First-principles data

crystal  symmetry  system  method  remark  electron band mass [m₀]  expt.
Ga3PAs2  P63mc  -0.8% biaxial strain in the (10-10) plane  LAK  -  0.19  -
KMgYN2  P-4m2  1 GPa  LDA  -  0.32  -
HgMg2SeTe2  I-4m2  -  PBE  -  0.09  -
TiWO5  Pm  -  PBEsol  doubtful  0.72  -
Bi5AsSe4Te5  P3m1  -  r2SCAN+D3(BJ)  doubtful: the gap is so narrow that the bands may be inverted  0.35  -
BaSrHf2O6  P4/mmm  -  MS2  -  0.47  -
CdSc2O4  Fd-3m  -  PBEsol  -  0.35  -
Al2PAs  R3m  -  PBEsol  -  0.31  -
MgGeO2  P3m1  -  LDA  -  1.27  -
LaScAl2O6  R32  -  WC  -  2.16  -
Na2CO3  C2/m  +3% biaxial strain in the (001) plane  r2SCAN  -  0.61  -
β-Cu2HgI4  I-42m  +1.2% biaxial strain in the (100) plane  r2SCAN  -  0.24  -
LaScTa2O8  P2  keeping the YScTa2O8 lattice  rSCAN  -  2.93  -
MgSnZn2O4  P-42m  ε_[001] = -0.8%, uniaxial  PBEsol  -  0.41  -
antifluorite K2Se  -  biaxially strained by -1.5% in the (001) plane  LDA  -  0.30  -
ordered Sn0.25Si0.75O2  Fmm2  -  r2SCAN  -  0.86  -
rock salt LiCl  Fm-3m  4.5 GPa  r2SCAN  -  0.42  -
GaAlO3  R3  -  PBE  -  0.32  -
CuMnO2  P-1  +4.5% biaxial strain in the (001) plane  PBEsol  doubtful: the k-points may have missed a band edge, or a crossing of bands  0.92  -
K5NaSe3  P-62m  on the lattice of Rb5NaSe3  PBE  -  0.27  -
Li2NbBiO6  R3  biaxially strained by -0.5% in the (0001) plane  PBE  -  0.66  -
YGaAl2N4  C2/m  ε_[100] = +1%, uniaxial  r2SCAN  -  0.48  -
Ba2ZrTiO6  Fm-3m  ε_[110] = +1.5%, uniaxial  PBE  doubtful: the result may have an error that comes from the set-up or the analysis  0.61  -
Y3TaO7  Cmcm  4 GPa  PBEsol  doubtful  0.93  -
TiC3O8  Cmmm  -  PBE  doubtful  1.20  -
MgCd2SSe2  Imm2  -  PBE  -  0.13  -
Sr2H3I  P-3m1  ε_[1-100] = +1%, uniaxial  LDA  doubtful  0.70  -
Hf2Zr2SnS10  P-3m1  -0.75% biaxial strain in the (0001) plane  PBE+D3(BJ)  -  0.57  -
SnSi6C7  R3m  -0.75% uniaxial strain along [0001]  PBEsol  -  0.40  -
ordered Hf0.25Zr0.75O2  P-4m2  biaxially strained by -0.8% in the (001) plane  rev-vdW-DF2  -  0.88  -
wurtzite CuCl  -  ε_[1-100] = -1.6%, uniaxial  LDA  -  0.18  unstrained CuCl (cubic (Td), F-43m): electron mass 0.4 m_e (single crystal)
SnGeBi4Te8  -  nanosheet, +1.2% in-plane biaxial strain  PBE  -  0.10  -